Task: estimate the PBEsol on rescaled r2SCAN geometries result for cleavage through a sheet of Cd on Ru sites in the (0001) plane of Ru [P63/mmc] (3.95 Cd per nm² or 1 per 4 primitive cells of the plane, neutral cell, cut between atomic planes 2.13 Å apart) (remark: the same calculation in r2SCAN missed its lab check; may be of another magnetic state).
Answer: change in the relaxed work of separation per Cd atom (its segregation energy from the crystal to the new surface, negative if it embrittles) -2.35 eV and relative change in the relaxed work of separation (from the pure crystal's) -24.5 %